Computed values

r2SCAN+D3(BJ) gives hexachlorobenzene (C6Cl6) a mean radius of the first coordination shell around the chlorine site of 1.710 Å.